DFT results

Task: estimate the r2SCAN result for a neutral nitrogen vacancy in Be7C2N2 (Fd-3m, No. 227) (in the nitrogen-rich limit).
Answer: energy of formation 5.6 eV

Q: What does r2SCAN+U+rVV10 give for a neutral oxygen vacancy in Y2CoHfO6 (P21/c, No. 14) (in the oxygen-rich limit)?
A: The energy of formation is 6.7 eV.

Task: estimate the r2SCAN+rVV10 result for a neutral tellurium vacancy in Al2GeTe2 (P-3m1, No. 164) (in the tellurium-rich limit).
Answer: energy of formation 3.2 eV

Q: What does r2SCAN give for a neutral yttrium vacancy in LuY9Co8Al6 (Pm, No. 6) (in the yttrium-rich limit)?
A: The energy of formation is 0.9 eV.

Task: estimate the r2SCAN result for a neutral O vacancy in Li8NbO6 (P-1) (O-rich).
Answer: energy of formation 6.8 eV

Task: estimate the r2SCAN+rVV10 result for a neutral tellurium vacancy in Ba4As2Te (Cc, No. 9) (in the tellurium-rich limit).
Answer: energy of formation 4.6 eV

Q: What does r2SCAN give for a neutral sulfur vacancy in NiHf3S6 (R3, No. 146) (in the sulfur-rich limit)?
A: The energy of formation is 4.1 eV.

Task: estimate the r2SCAN+U result for a neutral oxygen vacancy in Li4WO5 (P-1, No. 2) (in the oxygen-rich limit).
Answer: energy of formation 5.7 eV

Task: estimate the r2SCAN+rVV10 result for a neutral gallium vacancy in K7Ga9S16 (P1, No. 1) (in the gallium-rich limit).
Answer: energy of formation 0.8 eV

Task: estimate the r2SCAN result for a neutral C vacancy in CrAl3C3 (P63/mmc) (C-rich).
Answer: energy of formation 1.4 eV

Task: estimate the r2SCAN+rVV10 result for a neutral oxygen vacancy in Ba2CuO3 (Immm, No. 71) (in the oxygen-rich limit).
Answer: energy of formation 2.5 eV

Task: estimate the r2SCAN result for a neutral Al vacancy in AlAs (P42/mnm) (Al-rich).
Answer: energy of formation 4.4 eV

Q: What does r2SCAN give for a neutral Ga vacancy in Lu2PtGa (Fm-3m) (Ga-rich)?
A: The energy of formation is 0.9 eV.

Task: estimate the r2SCAN+rVV10 result for a neutral Te vacancy in Mg9Zn2As4Te5 (R-3m) (Te-rich).
Answer: energy of formation 3.6 eV

Task: estimate the r2SCAN result for a neutral cadmium vacancy in Rb2CdSn2S4 (Iba2, No. 45) (in the cadmium-rich limit).
Answer: energy of formation 1.8 eV

Task: estimate the r2SCAN result for a neutral oxygen vacancy in Mn2SiO5 (Pnnm, No. 58) (in the oxygen-rich limit).
Answer: energy of formation 3.6 eV